{"formula": "tetragonal ordered MgSe0.5Te0.5", "sg": "P4/mmm, tetragonal", "xc": "PBEsol", "formation energy [eV/atom]": -0.99}
{"formula": "Ba3In4O9", "sg": "R32", "xc": "PBEsol", "electron effective mass [m_e]": 0.26}
{"formula": "In4AlPAs4", "sg": "Imm2", "xc": "r2SCAN+D4", "formation energy [eV/atom]": -0.41}
{"formula": "CsKIn2Pb2", "sg": "P4mm", "xc": "MACE-MPA-0 (machine-learned potential)", "remark": "without LO-TO splitting", "highest zone-center phonon [cm-1]": 103}
{"formula": "orthorhombic Pd5Mg", "sg": "Cmmm, orthorhombic", "xc": "PET-MAD-S 1.6 (machine-learned potential)", "bulk modulus [GPa]": 140}
{"formula": "hexagonal lanthanum oxide", "sg": "P-3m1, trigonal", "case": "sheared by +2.4% between the [0001] and [11-20] axes", "xc": "evGW0@r2SCAN", "calculated band gap [eV]": 5.71, "lab value": "unstrained La2O3 (P-3m1): band gap = 6.0 eV (approximate)"}
{"formula": "tetragonal La4GeP", "sg": "P4/mmm, tetragonal", "xc": "r2SCAN", "resistivity at 300 K [μΩ cm]": 33.5}
{"formula": "hexagonal LuNaO2", "sg": "P63/mmc, hexagonal", "case": "+2% [1-100] uniaxial strain", "xc": "PET-OMAD-S (machine-learned potential)", "volume [Å³/atom]": 13.1}
{"formula": "trigonal Zn2BeS2Se", "sg": "P3m1, trigonal", "xc": "M11-L", "calculated band gap [eV]": 2.21}
{"formula": "tetragonal ordered Cs1.5Rb0.5S", "sg": "P-4m2, tetragonal", "xc": "v2-sregTM", "hole mass (harmonic mean over directions) [m_e]": 2.292}
{"formula": "Fe2PtPd", "sg": "P4/mmm", "case": "+2.4% biaxial strain in the (001) plane, other dimensions held", "xc": "SevenNet-l3i5 (machine-learned potential)", "energy relative to the unstrained cell [meV/atom]": 17.35, "mean in-plane stress, positive in tension [GPa]": 8.133}
{"formula": "Rb2HfBr6", "sg": "Fm-3m", "xc": "PET-MAD-S 1.6 (machine-learned potential)", "longitudinal speed of sound in a polycrystal [km/s]": 2.240, "transverse speed of sound in a polycrystal [km/s]": 1.243, "elastic Debye temperature [K]": 127.1}
{"formula": "monoclinic RhYLi2O4", "sg": "P2/m, monoclinic", "xc": "PBEsol", "remark": "doubtful", "hole mass (harmonic mean over directions) [m_e]": 2.543}
{"formula": "orthorhombic PbKF3", "sg": "Pmmn, orthorhombic", "xc": "PET-MAD-S 1.6+D3(BJ) (machine-learned potential)", "formation energy [eV/atom]": -2.69}
{"formula": "rhombohedral AlGa3BAs5", "sg": "R3m, rhombohedral", "xc": "GFN1-xTB (tight binding)", "remark": "without LO-TO splitting", "highest zone-center phonon [cm-1]": 601}
{"formula": "Mg4NiGa", "sg": "I422", "xc": "AM05", "formation energy [eV/atom]": -0.16}